{"formula": "CH2CCH adsorbed on Co(0001)", "xc": "RPBE//rev-vdW-DF2", "remark": "the same calculation in rev-vdW-DF2 missed its lab check", "ΔE_form (ref. CH4(g) and H2(g)) [eV]": 3.97}
{"formula": "the reaction cyclo[C(CH3)(O)CHCHCHCH]* → CH3C(O)CHCHCHCH* on Ir(111)", "xc": "rev-vdW-DF2", "remark": "this method missed its lab check", "activation barrier relative to the adsorbed reactant [eV]": 0.75}
{"formula": "free-standing (001) slab of polar orthorhombic (Pca21) HfO2 with 6 cation layers", "case": "polar axis c, 1×2 cell, with 2 × (OH⁻ added on the positive face and H⁺ added on the negative face), doped with 1 Ta for Hf and 1 N for O per 52 Å² cell, dopants in the middle layers", "xc": "r2SCAN+rVV10", "remark": "not checked against measurements; sensitive to the arrangement of H; the k-mesh can miss a band edge", "ionization energy (IE) of the surface toward which the polarization points [eV]": 6.26, "ionization potential (IP) of the negative polar face [eV]": 5.31, "electron affinity of the positive polar surface [eV]": 2.66, "electron affinity E_vac − EC on the side with negative bound polarization charge [eV]": 1.70, "calculated band gap Eg (counting any surface states) [eV]": 3.60}
{"formula": "OH-terminated m-HfO2(-111) (terminal OH: 2.3 nm⁻², bridging OH: 2.3 nm⁻²)", "case": "C atom (in C9H24HfN3O3; bonded to 2 H, N and C; one of 2 alike) of the adsorbed product of the step O-Hf(NEtMe)3* + O3 → O-Hf(NEtMe)2(NMeCHMe-OOOH)* (earlier: Hf(NEtMe)4 binds at O-H and loses NEtMe as HNEtMe), surface coverage 0.76 nm⁻²", "xc": "r2SCAN ΔSCF on r2SCAN+rVV10 geometries", "remark": "not checked against measurements; the product may have lower forms", "C 1s core-level shift with respect to C bound to 2 H, N and C in gaseous TEMAH [eV]": -0.09, "initial-state part of the C 1s shift (relative to C bonded to 2 H, N and C in gaseous Hf(NEtMe)4) [eV]": 0.74, "final-state (screening) part of the C 1s shift (relative to C bonded to 2 H, N and C in gaseous Hf(NEtMe)4) [eV]": -0.83}
{"formula": "bixbyite In2O3", "case": "N at the O position (NO), charge 0, spin 1/2, about C1 symmetry, nucleus: O with 4 In at 2.17 to 2.21 Å, 2.84 Å from the atom with the most spin", "xc": "r2SCAN on HSE06 geometries", "¹⁷O NQCC [MHz]": 0.80, "spin-up minus spin-down electron count in the atom's Voronoi cell [electrons]": 0.042}
{"formula": "aqueous ligand substitution [TiCl(OH)3(H2O)2] + H⁺ + Cl⁻ → [TiOCl2(H2O)3] + H2O", "xc": "ωB97M-V/SMD//B3LYP-D4 with 12 explicit outer waters plus a DLPNO-CCSD(T) correction found without them", "remark": "not checked against measurements, and ωB97M-V/SMD's mean absolute error on binding constants is 1.8 log units", "log10 equilibrium constant (25 °C)": 12.0}
{"formula": "polar Pca2₁ phase of HfO2 with 3.12 cat.% Sr and compensating vacancies on 1.56% of O sites", "case": "epitaxially strained to the (001) plane of the polar phase at +1% biaxial strain, in its own lowest-energy orientation, single Hf31SrO63 SQS", "xc": "r2SCAN+rVV10", "cell volume per cation [Å^3]": 33.59, "average biaxial film stress σf (compressive negative) [GPa]": 2.2}
{"formula": "5-atom Ir cluster on TiN(111) capped by 1 ML O occupying the N sites of the following layer", "case": "unreacted adsorbed state", "xc": "DFT-PBEsol", "remark": "the same calculation in r2SCAN+rVV10 missed its lab check; rests on an intact structure that is metastable against reacting with the surface; an idealized termination", "energy of the heaped or upright form less the flat-lying form [eV]": -1.48}